Computed values

Crystal	Space group	System	Functional	Result
TaTi3Si4	Pmmm	-	DFT-LDA	lattice constant a 3.527 Å; lattice constant b 4.277 Å; lattice constant c 7.527 Å; density 6.389 g/cm³; mean distance to the nearest neighbour 2.570 Å; shortest distance from Ta to its first shell of neighbours 2.609 Å
tetragonal MgLa6Al	P4/mmm	-	DFT (PBEsol)	lattice constant a 4.951 Å; lattice constant c 9.898 Å; density 6.054 g/cm³; mean distance to the nearest neighbour 3.455 Å; shortest distance from Mg to its first shell of neighbours 3.501 Å; longest distance from Mg to its first shell of neighbours 3.562 Å
K3LiO2	Pn-3m	at 4 GPa	r2SCAN meta-GGA	lattice constant a 5.953 Å; density 2.460 g/cm³; mean distance to the nearest neighbour 2.578 Å
orthorhombic SrPbHf2O6	Amm2	-	DFT (PBEsol)	lattice constant a 4.134 Å; lattice constant b 8.174 Å; lattice constant c 8.157 Å; density 9.011 g/cm³; mean distance to the nearest neighbour 2.152 Å
trigonal Sn2GeSi	P3m1	under biaxial strain of +0.75% in the (0001) plane	DFT (PBE)	lattice constant a 4.360 Å; lattice constant c 7.104 Å; density 4.801 g/cm³; mean distance to the nearest neighbour 2.656 Å; shortest distance from Sn to its first shell of neighbours 2.644 Å; longest distance from Sn to its first shell of neighbours 2.696 Å
tetragonal TiW4Ru5	P4/mmm	under biaxial strain of +2.4% in the (001) plane	r2SCAN meta-GGA	lattice constant a 2.938 Å; lattice constant c 17.45 Å; density 14.21 g/cm³; mean distance to the nearest neighbour 2.697 Å; shortest distance from W to its first shell of neighbours 2.732 Å; longest distance from W to its first shell of neighbours 2.938 Å
orthorhombic PdNiSi2	Pmc2_1	-	DFT (PBEsol)	lattice constant a 3.376 Å; lattice constant b 5.839 Å; lattice constant c 5.346 Å; density 6.974 g/cm³; mean distance to the nearest neighbour 2.326 Å; shortest distance from Si to its first shell of neighbours 2.303 Å
triclinic SnSiGeO6	P1	-	DFT (PBEsol)	lattice constant a 4.894 Å; lattice constant b 5.179 Å; lattice constant c 5.771 Å; density 4.041 g/cm³; mean distance to the nearest neighbour 1.706 Å; shortest distance from Sn to its first shell of neighbours 1.943 Å
orthorhombic PZT 50/50	Pmm2	-	DFT (PBE)	lattice constant a 4.034 Å; lattice constant b 7.987 Å; lattice constant c 4.451 Å; density 7.520 g/cm³; mean distance to the nearest neighbour 2.044 Å; shortest distance from Zr to its first shell of neighbours 1.958 Å
rhombohedral MgZnSe2	R-3m	at 1 GPa	DFT (PBE)	lattice constant a 3.831 Å; lattice constant c 18.75 Å; density 5.176 g/cm³; mean distance to the nearest neighbour 2.694 Å; shortest distance from Mg to its first shell of neighbours 2.737 Å; longest distance from Mg to its first shell of neighbours 2.737 Å
Ga2Al2As3Bi	Pm	-0.5% uniaxial strain along [100]	DFT (PBE)	lattice constant a 7.207 Å; lattice constant b 4.189 Å; lattice constant c 7.262 Å; density 5.033 g/cm³; mean distance to the nearest neighbour 2.519 Å; shortest distance from Al to its first shell of neighbours 2.467 Å
K2TaNbO6	Pm	-	DFT (PBEsol)	lattice constant a 4.006 Å; lattice constant b 3.980 Å; lattice constant c 7.995 Å; density 5.837 g/cm³; mean distance to the nearest neighbour 2.106 Å; β of the conventional cell 90.05 °